Calculated properties

Compound, Symmetry, Case, Theory, Result
KBiF6, "P4_2/mcm, No. 132", -, DFT-r2SCAN, density ρ 4.28 g/cm³; energy relative to competing phases 5 meV/atom; cohesive energy E_c 3.43 eV atom⁻¹
Ga4SiS4, "I-4, No. 82", -, DFT-r2SCAN, net magnetic moment μ 0.00 μ_B/atom
Li2CaMgF6, R3, -, r2SCAN0, net magnetic moment μ 0.00 μ_B/atom
RbC4PO3, "P1, No. 1", -, r2SCAN+rVV10, theoretical bandgap 0.00 eV
MnCu2Zn, "P4/mmm, No. 123", -, DFT-r2SCAN, density ρ 7.97 g/cm³; cohesive energy E_c 3.19 eV atom⁻¹; density of states at the Fermi level 0.25 per eV per atom
ThGeOS2, "P4/nmm, No. 129", -, DFT-HSE06, theoretical bandgap 0.92 eV
Pb5O4S, P4/nmm, -, r2SCAN+rVV10, net magnetic moment μ 0.00 μ_B/atom
PdPb7Bi2, I4/m, -, DFT-r2SCAN, mean atomic volume 30.6 Å³/atom
CsMnCl4, "P4/mbm, No. 127", transition: Néel, PBE force theorem, Weiss constant θ from force-theorem J_ij 309 K; magnon bandwidth from the magnetic force theorem 90 meV
Mn2VO5, "P-1, No. 2", -, r2SCAN+U, theoretical bandgap 0.54 eV
perovskite YbCrO3, -, -, r2SCAN+U, density ρ 8.48 g/cm³; energy relative to competing phases -31 meV/atom
RePt, P4/mmm, -, DFT-r2SCAN, shear modulus 173 GPa; Young's modulus 444 GPa
U5Ga3N, "P6_3/mcm, No. 193", spin-paired calculation, DFT-r2SCAN, mean atomic volume 19.1 Å³/atom
BaCdS2, "Pnma, No. 62", -, an optimally tuned hybrid (PBE-based), tuned SR EXX fraction 32.2 %; second central moment of the Wannier function used in the tuning procedure 2.61 Å²
Li4FeO5, "P-1, No. 2", -, r2SCAN+U, energy of the lowest non-ferromagnetic order relative to the ferromagnetic state -23 meV per magnetic atom
Cr2VS4, "Cm, No. 8", -, DFT-r2SCAN, theoretical bandgap 0.08 eV